a-HfO2 (6.7 OH/nm²), HfCl4 adsorbed on a full inhibitor layer of dichlorodimethylsilane (bound by SiMe2Cl2 + H* → SiC2H6Cl* + HCl; 3.3 per nm²), 1.19 nm² supercell | ωB97M-V//r2SCAN+rVV10 (remark: not checked against measurements; one patch of a glass that a learned potential made) | molecular adsorption energy (negative if bound): -0.81 eV
clean TiN(100), TiI4 adsorbed on a full inhibitor layer of butanethiol (bound by BuSH → C4H9S* + ½ H2; 5.6 per nm²), less one molecule per cell,, 1.78 nm² supercell | transition-state theory on optB88-vdW//r2SCAN+rVV10 (remark: not checked against measurements; the reference layer relaxed to a lower form; with estimated vibrations) | log10 of the rate constant of molecular desorption in s⁻¹ (250 °C): 11.7 | log10 of the rate constant of molecular desorption in s⁻¹ (400 °C): 13.0
amorphous SiO2 with 4.1 OH per nm², reaction Mo(CO)6 → Mo(CO)5* + CO at a full inhibitor layer of (dimethylamino)dimethyl(octyl)silane (bound by SiMe2(nOct)(NMe2) + H* → SiC10H23* + C2H7N; 2.8 per nm²), less one molecule per cell,, 1.45 nm² cell, gas at 10 Pa | transition-state theory on optB88-vdW//r2SCAN+rVV10 (remark: not checked against measurements; one patch of a glass that a learned potential made; the reference layer relaxed to a lower form; the slab has a lower form; with estimated vibrations) | Arrhenius activation energy of the reaction from the adsorbed state (250 °C): 1.52 eV | log10 of the rate constant of the reaction from the adsorbed state in s⁻¹ (250 °C): -2.8 | log10 of the reverse rate constant in s⁻¹ (250 °C): 5.4 | Arrhenius activation energy of desorption of the gaseous product (250 °C): 0.14 eV | log10 of the rate constant of desorption of the gaseous product in s⁻¹ (250 °C): 12.1 | log10 of the reaction probability per collision (250 °C): -13.1